Relaxed structures from a DFT study of Zn on Al's site at the As core of the 90° Shockley partial in AlAs (F-43m)

They can include metastable forms and reference structures, such as a clean host or a free molecule. Learned potentials proposed many of the starting structures, and made any amorphous part.

The defect in the dipole's cell (Al287As288Zn, charge -1), relaxed in r2SCAN:
576
Lattice="19.6482 -19.728 0.0167 22.0094 19.728 -0.0284 0 0 16.0645" pbc="T T T"
As 15.679 -13.565 0.01
Al 18.005 -12.741 0.009
As 10.991 -10.26 0.017
As 20.343 -6.991 0.001
Al 29.539 -6.222 0.019
Al 8.614 -6.124 0.013
As 29.601 -3.758 0.013
As 36.275 -3.797 -0.005
As 8.52 -3.668 0.013
Al 3.815 -2.865 0.005
Al 1.103 0.413 0.008
Al 7.933 0.4 0.033
As 35.471 2.822 0.012
As 21.202 2.874 -0.009
Al 23.531 3.712 -0.01
Al 37.794 3.694 -0.009
Al 16.692 3.755 -0.006
As 30.657 6.115 0.034
As 16.758 6.197 0.003
As 23.641 6.171 -0.005
Al 19.054 7.002 -0.003
Al 25.971 6.987 0.002
Al 32.994 6.978 0.001
As 12.157 9.418 -0.015
As 19.069 9.453 0.003
As 26.004 9.451 -0.003
Al 14.459 10.216 0.024
Al 21.37 10.282 -0.008
Al 28.332 10.279 0.009
As 21.326 12.739 -0.013
As 28.302 12.744 -0.009
Al 16.722 13.488 -0.004
Al 23.632 13.567 -0.016
Al 18.88 16.832 -0.021
As 3.442 -0.418 0.064
Al 30.647 3.629 0.099
As 14.432 12.661 0.07
Al 31.916 -3.023 0.223
Al 13.981 0.613 0.246
As 32.468 -0.628 0.712
Al 11.655 0.603 1.355
As 34.727 -0.589 1.776
Al 12.196 -6.059 1.949
As 12.263 -3.575 1.854
As 28.853 -0.476 1.943
Al 24.38 0.426 1.931
As 10.973 2.93 1.916
As 16.97 -16.853 2.02
Al 19.278 -16.024 2.016
As 19.174 -13.563 2.013
As 26.067 -13.529 1.986
Al 14.48 -12.761 2.02
Al 21.484 -12.743 2.01
As 14.479 -10.276 2.01
As 21.454 -10.281 2.007
As 28.339 -10.281 1.992
Al 23.76 -9.453 2.006
Al 30.654 -9.527 2.005
Al 9.833 -9.397 2.031
Al 16.816 -9.449 2.013
As 30.646 -7.094 2.011
As 16.86 -6.978 2.016
As 23.792 -6.995 2.005
As 9.845 -6.904 2.019
Al 19.198 -6.162 2.011
Al 26.101 -6.189 2.003
As 5.033 -3.671 2.022
As 19.336 -3.699 2.014
As 26.2 -3.726 1.997
Al 35.144 -3 2.01
Al 21.676 -2.862 2
Al 28.507 -2.934 2.013
Al 14.707 -2.817 1.982
As 22.029 -0.412 1.983
Al 4.644 0.42 2.05
Al 17.551 0.407 2.028
Al 39.316 0.414 1.993
As 4.227 2.867 1.995
As 17.773 2.868 2.003
As 24.701 2.876 1.988
Al 34.219 3.592 2.039
Al 20.075 3.704 2.004
Al 27.07 3.679 2
Al 6.49 3.751 1.958
Al 13.238 3.792 1.966
As 27.148 6.149 2.005
As 34.149 6.093 1.995
As 13.299 6.228 2.001
As 20.183 6.163 2.005
Al 8.716 7.006 1.952
Al 15.607 6.986 2.01
Al 22.492 6.999 2.005
Al 29.496 6.959 2.048
As 15.615 9.429 2.028
As 29.52 9.447 2.017
As 22.525 9.46 2.003
Al 17.909 10.256 2.012
Al 24.842 10.289 2.004
As 17.867 12.707 2.015
As 24.812 12.753 1.997
Al 20.157 13.548 1.996
Al 27.133 13.593 2.001
As 20.039 16 1.983
Al 22.322 16.848 1.978
As 21.996 19.301 1.974
Al 32.936 -6.304 2.119
Al 7.358 -2.792 2.055
As 15.277 -0.423 2.059
As 31.776 2.778 2.148
As 7.026 -0.344 2.173
As 32.895 -3.873 2.256
Al 31.098 0.401 2.456
As 11.8 -0.389 3.672
Al 11.205 -2.76 3.924
As 38.116 -0.436 3.918
Al 27.71 0.414 3.897
Zn 35.763 0.459 3.895
Al 9.868 3.78 3.945
As 20.441 -16.858 4.02
Al 22.74 -16.03 4.022
As 15.685 -13.559 4.02
As 22.631 -13.572 4.017
Al 18.006 -12.739 4.018
Al 24.928 -12.748 4.01
As 10.994 -10.271 4.032
As 17.985 -10.275 4.016
As 24.887 -10.295 4.011
Al 20.306 -9.457 4.015
Al 27.19 -9.499 4.004
Al 13.32 -9.4 4.011
As 27.189 -7.058 4.011
As 20.348 -6.995 4.013
As 13.341 -6.909 3.99
Al 29.505 -6.34 4.019
Al 22.663 -6.165 4.011
Al 15.702 -6.123 4.022
Al 8.687 -6.006 4.03
As 29.498 -3.92 4.004
As 36.281 -3.757 4.04
As 15.807 -3.656 4.032
As 22.792 -3.705 4.006
As 8.717 -3.49 4.034
Al 3.792 -2.874 4.02
Al 18.191 -2.854 4.019
Al 25.11 -2.88 4.002
As 3.445 -0.423 4.012
As 25.407 -0.424 3.974
Al 1.12 0.414 3.994
Al 14.096 0.389 4.033
Al 20.926 0.42 4.023
As 28.221 2.838 4.03
As 14.328 2.862 3.96
As 21.215 2.874 4.008
As 35.445 2.875 4.011
As 7.567 3.011 3.992
Al 16.626 3.685 4.002
Al 23.544 3.709 4
Al 37.762 3.698 3.985
As 16.725 6.144 4.016
As 9.861 6.227 3.955
As 23.654 6.173 4.007
Al 12.158 7.013 4.003
Al 19.028 6.972 4.011
Al 25.985 7 4.01
Al 32.999 6.963 4.015
As 12.153 9.45 4.013
As 19.056 9.428 4.014
As 26.027 9.473 4.008
Al 14.467 10.209 4.042
Al 21.357 10.269 4.011
Al 28.359 10.32 4.017
As 21.316 12.727 4.005
As 28.364 12.807 4.004
Al 16.72 13.521 4.027
Al 23.621 13.558 4.001
As 23.498 16.014 3.989
Al 18.885 16.87 3.981
As 18.585 -0.412 4.076
Al 30.639 3.616 4.149
As 30.656 6.104 4.078
As 14.451 12.643 4.085
Al 31.713 -3.043 4.26
Al 8.048 0.611 4.266
As 31.204 -0.623 4.795
Al 10.369 0.601 5.377
As 28.89 -0.62 5.774
As 34.822 -0.474 5.911
Al 39.292 0.402 5.907
As 10.983 2.934 5.932
As 16.951 -16.862 6.014
Al 19.267 -16.035 6.024
As 19.166 -13.571 6.027
As 26.065 -13.528 6.032
Al 21.478 -12.751 6.026
Al 14.515 -12.722 6.025
As 21.446 -10.289 6.025
As 28.341 -10.28 6.013
As 14.495 -10.249 6.016
Al 23.752 -9.463 6.017
Al 30.65 -9.506 6.039
Al 9.834 -9.4 6.039
Al 16.829 -9.441 6.022
As 30.644 -7.068 6.048
As 16.873 -6.978 6.017
As 23.778 -7.007 6.021
As 9.844 -6.907 6.035
Al 19.207 -6.162 6.02
Al 26.088 -6.217 6.02
Al 12.193 -6.06 6.018
As 26.164 -3.764 6.018
As 5.01 -3.702 6.02
As 19.345 -3.704 6.016
As 12.253 -3.572 6.019
Al 28.475 -3.039 6
Al 21.682 -2.867 6.017
Al 35.125 -2.911 6.034
Al 7.323 -2.809 6.025
As 22.043 -0.42 6.023
Al 24.361 0.438 6
As 4.218 2.872 6.02
As 17.749 2.864 6.015
As 24.685 2.887 6.016
Al 13.27 3.724 5.976
Al 20.065 3.693 6.011
Al 27.04 3.703 6.014
Al 34.291 3.705 6.026
Al 6.49 3.75 6.026
As 13.294 6.176 5.997
As 20.176 6.155 6.018
As 27.139 6.167 6.025
As 34.195 6.173 6.029
Al 8.718 7.002 5.975
Al 15.596 6.97 6.025
Al 22.489 6.988 6.014
As 15.611 9.416 6.047
As 22.521 9.449 6.017
As 29.515 9.463 6.032
Al 17.909 10.242 6.022
Al 24.839 10.276 6.015
As 17.875 12.69 6.02
As 24.803 12.737 6.008
Al 20.158 13.554 6.012
Al 27.122 13.571 6.006
As 20.038 16.01 5.992
Al 22.323 16.856 5.996
As 22.008 19.313 5.976
Al 32.946 -6.297 6.104
Al 14.668 -2.795 6.058
As 6.752 -0.411 6.098
Al 4.476 0.41 6.059
Al 17.383 0.416 6.068
Al 29.484 6.982 6.06
As 32.915 -3.861 6.19
As 14.997 -0.349 6.181
As 31.956 2.826 6.17
Al 32.634 0.44 6.483
As 10.225 -0.406 7.677
Al 10.84 -2.786 7.932
As 25.566 -0.42 7.949
Al 27.951 0.418 7.906
Al 35.946 0.378 7.867
Al 9.886 3.763 7.946
As 20.432 -16.857 8.035
Al 22.73 -16.029 8.039
As 15.68 -13.564 8.037
As 22.634 -13.565 8.035
Al 18.005 -12.74 8.037
Al 24.923 -12.705 8.027
As 17.98 -10.274 8.035
As 24.9 -10.254 8.027
Al 20.303 -9.455 8.033
Al 27.211 -9.46 8.021
Al 13.328 -9.426 8.029
As 13.371 -6.952 8.005
As 20.344 -6.99 8.034
As 27.233 -7.005 8.03
Al 22.663 -6.164 8.03
Al 29.543 -6.218 8.05
Al 8.613 -6.124 8.046
Al 15.721 -6.148 8.028
As 29.609 -3.75 8.047
As 36.275 -3.799 8.018
As 8.52 -3.668 8.046
As 15.856 -3.692 8.024
As 22.798 -3.699 8.028
Al 3.814 -2.865 8.039
Al 18.216 -2.871 8.028
Al 25.121 -2.866 8.019
As 18.588 -0.428 8.022
As 38.263 -0.434 7.967
Al 1.102 0.413 8.041
Al 20.905 0.422 8.01
As 35.47 2.826 8.032
As 7.631 2.876 8.006
As 21.201 2.874 8.023
As 28.25 2.859 8
As 14.408 3.012 8.011
Al 23.531 3.713 8.022
Al 37.795 3.695 8.007
Al 16.692 3.755 8.027
As 9.857 6.207 7.978
As 16.758 6.197 8.034
As 23.64 6.171 8.027
Al 12.163 6.979 8.006
Al 19.053 7.003 8.028
Al 25.971 6.988 8.033
Al 32.993 6.979 8.034
As 12.157 9.418 8.017
As 19.069 9.454 8.033
As 26.004 9.451 8.029
Al 21.37 10.282 8.025
Al 28.332 10.279 8.04
As 21.325 12.74 8.021
As 28.302 12.744 8.023
Al 16.722 13.487 8.025
Al 23.632 13.567 8.017
As 23.514 16.025 8.005
Al 18.88 16.832 8.002
As 10.991 -10.259 8.054
As 3.441 -0.418 8.101
Al 7.932 0.4 8.065
Al 30.649 3.629 8.119
As 30.657 6.116 8.067
Al 14.459 10.215 8.055
As 14.432 12.66 8.1
Al 31.929 -3.018 8.255
Al 13.982 0.613 8.279
As 32.476 -0.612 8.778
Al 11.655 0.603 9.388
As 34.777 -0.616 9.787
As 12.263 -3.575 9.887
As 10.973 2.93 9.948
As 16.975 -16.847 10.04
Al 19.288 -16.022 10.045
As 19.174 -13.562 10.043
As 26.067 -13.528 10.018
Al 14.482 -12.766 10.046
Al 21.485 -12.742 10.041
As 14.478 -10.281 10.042
As 21.453 -10.281 10.039
As 28.339 -10.281 10.025
Al 16.815 -9.452 10.045
Al 23.76 -9.453 10.039
Al 30.655 -9.527 10.037
As 30.646 -7.093 10.043
As 16.86 -6.98 10.049
As 23.792 -6.995 10.037
Al 19.197 -6.163 10.042
Al 26.102 -6.188 10.034
Al 12.196 -6.059 9.982
As 19.336 -3.699 10.047
As 26.2 -3.725 10.029
Al 35.154 -3.047 10.045
Al 21.675 -2.862 10.031
Al 28.507 -2.934 10.044
Al 14.707 -2.818 10.014
As 28.85 -0.474 9.97
As 22.028 -0.412 10.015
Al 24.379 0.426 9.962
Al 39.315 0.426 9.993
As 4.228 2.867 10.027
As 17.773 2.868 10.035
As 24.701 2.876 10.02
Al 34.207 3.582 10.042
Al 20.075 3.704 10.036
Al 27.069 3.679 10.03
Al 6.491 3.751 9.99
Al 13.238 3.793 9.998
As 27.147 6.149 10.037
As 34.151 6.083 10.032
As 13.299 6.228 10.033
As 20.182 6.163 10.037
Al 8.716 7.006 9.984
Al 15.607 6.985 10.042
Al 22.491 6.998 10.037
As 29.519 9.448 10.05
As 22.525 9.46 10.036
Al 17.91 10.253 10.043
Al 24.842 10.289 10.036
As 17.868 12.704 10.044
As 24.813 12.753 10.029
Al 20.157 13.548 10.03
Al 27.134 13.593 10.033
As 20.036 16.005 10.014
Al 22.323 16.848 10.011
As 21.989 19.302 10.013
Al 9.832 -9.396 10.065
As 9.845 -6.903 10.052
Al 32.938 -6.311 10.15
As 5.033 -3.671 10.055
Al 7.359 -2.792 10.088
As 15.277 -0.423 10.092
Al 4.645 0.421 10.084
Al 17.551 0.407 10.061
Al 29.493 6.961 10.077
As 15.615 9.428 10.059
As 7.026 -0.344 10.207
As 31.769 2.781 10.182
As 32.895 -3.877 10.291
Al 31.084 0.408 10.505
As 11.8 -0.389 11.704
As 38.115 -0.425 11.949
Al 27.707 0.414 11.928
Al 35.733 0.412 11.917
As 22.631 -13.571 12.049
Al 24.929 -12.747 12.042
As 17.982 -10.281 12.048
As 24.887 -10.294 12.044
Al 20.304 -9.46 12.047
Al 27.19 -9.499 12.036
Al 13.32 -9.403 12.043
As 27.188 -7.058 12.043
As 20.346 -6.998 12.045
As 13.341 -6.912 12.022
Al 22.662 -6.166 12.042
As 29.494 -3.922 12.036
As 22.79 -3.706 12.038
Al 25.108 -2.881 12.033
Al 11.205 -2.76 11.957
As 3.443 -0.422 12.045
As 25.404 -0.424 12.005
Al 1.119 0.418 12.028
As 14.328 2.862 11.992
As 21.215 2.874 12.04
As 35.452 2.857 12.038
As 7.567 3.011 12.024
Al 16.626 3.685 12.034
Al 23.544 3.709 12.032
Al 37.796 3.693 12.016
Al 9.868 3.78 11.977
As 16.726 6.144 12.048
As 9.86 6.226 11.987
As 23.654 6.173 12.039
Al 12.158 7.012 12.035
Al 19.028 6.971 12.044
Al 25.984 7 12.042
Al 32.997 6.959 12.048
As 12.152 9.449 12.045
As 19.056 9.427 12.047
As 26.027 9.472 12.04
Al 21.357 10.269 12.043
Al 28.358 10.32 12.049
As 21.316 12.728 12.038
As 28.364 12.807 12.036
Al 23.622 13.558 12.034
As 23.498 16.015 12.022
Al 18.879 16.849 12.015
As 20.443 -16.855 12.052
Al 22.743 -16.029 12.055
As 15.678 -13.57 12.052
Al 18.005 -12.746 12.05
As 10.994 -10.275 12.064
Al 29.504 -6.342 12.051
Al 15.701 -6.125 12.055
Al 8.687 -6.005 12.063
As 36.282 -3.775 12.079
As 15.807 -3.658 12.064
As 8.717 -3.489 12.066
Al 3.793 -2.874 12.053
Al 18.19 -2.855 12.051
As 18.584 -0.412 12.108
Al 14.097 0.389 12.066
Al 20.925 0.42 12.055
As 28.219 2.838 12.061
As 30.652 6.109 12.11
Al 14.467 10.204 12.075
As 14.45 12.638 12.118
Al 16.724 13.498 12.061
Al 30.632 3.625 12.179
Al 31.708 -3.048 12.293
Al 8.05 0.611 12.298
As 31.189 -0.628 12.823
Al 10.371 0.601 13.41
As 28.879 -0.623 13.809
As 14.494 -10.255 14.048
As 28.34 -10.281 14.045
Al 23.751 -9.464 14.05
As 16.872 -6.98 14.049
As 26.158 -3.766 14.05
As 19.344 -3.705 14.048
Al 28.468 -3.044 14.034
Al 21.682 -2.868 14.049
As 34.81 -0.482 13.956
Al 24.36 0.438 14.033
Al 39.289 0.414 13.977
As 10.983 2.934 13.964
As 17.749 2.863 14.047
As 24.685 2.886 14.048
Al 13.271 3.724 14.009
Al 20.065 3.692 14.044
Al 27.039 3.702 14.048
As 13.294 6.176 14.029
Al 8.718 7.002 14.007
Al 22.489 6.988 14.046
As 22.522 9.449 14.048
Al 24.839 10.276 14.048
As 24.803 12.737 14.04
Al 20.159 13.554 14.044
Al 27.123 13.571 14.038
As 20.036 16.015 14.028
Al 22.325 16.856 14.028
As 22.001 19.314 14.003
As 16.956 -16.856 14.057
Al 19.276 -16.032 14.06
As 19.165 -13.57 14.062
As 26.065 -13.528 14.065
Al 21.479 -12.751 14.059
Al 14.516 -12.728 14.063
As 21.445 -10.289 14.057
Al 30.65 -9.507 14.071
Al 9.833 -9.4 14.07
Al 16.828 -9.444 14.056
As 30.643 -7.069 14.081
As 23.776 -7.008 14.053
As 9.844 -6.907 14.066
Al 32.946 -6.302 14.138
Al 19.206 -6.164 14.053
Al 26.086 -6.219 14.053
Al 12.193 -6.061 14.05
As 5.011 -3.702 14.052
As 12.253 -3.573 14.051
Al 35.127 -2.943 14.072
Al 7.324 -2.809 14.057
Al 14.668 -2.795 14.091
As 6.753 -0.411 14.129
As 22.043 -0.42 14.055
Al 4.479 0.411 14.089
Al 17.383 0.416 14.1
As 4.218 2.873 14.053
Al 34.283 3.69 14.089
Al 6.491 3.751 14.058
As 20.176 6.155 14.051
As 27.138 6.167 14.057
As 34.198 6.159 14.056
Al 15.596 6.969 14.058
Al 29.482 6.983 14.094
As 15.612 9.415 14.08
As 29.514 9.464 14.064
Al 17.91 10.237 14.056
As 17.877 12.686 14.058
As 32.909 -3.865 14.223
As 14.998 -0.35 14.214
As 31.946 2.83 14.2
Al 32.593 0.445 14.511
As 10.225 -0.406 15.709
Al 27.949 0.417 15.947
As 13.371 -6.952 16.037
Al 10.84 -2.785 15.964
As 25.564 -0.42 15.982
As 38.256 -0.434 16.016
Al 20.906 0.422 16.043
Al 35.933 0.369 15.954
As 7.631 2.876 16.038
As 28.25 2.858 16.033
As 14.408 3.012 16.043
Al 9.886 3.763 15.979
As 9.857 6.207 16.01
Al 12.163 6.979 16.038
As 23.515 16.024 16.036
As 20.432 -16.857 16.071
Al 22.73 -16.029 16.073
As 22.633 -13.565 16.067
Al 24.922 -12.706 16.059
As 17.98 -10.274 16.068
As 24.898 -10.256 16.06
Al 20.302 -9.455 16.066
Al 27.209 -9.462 16.053
Al 13.328 -9.427 16.061
As 27.229 -7.008 16.062
Al 22.662 -6.164 16.063
Al 15.721 -6.149 16.06
As 15.856 -3.692 16.056
As 22.796 -3.699 16.06
Al 18.216 -2.871 16.061
Al 25.12 -2.867 16.053
As 18.588 -0.429 16.054
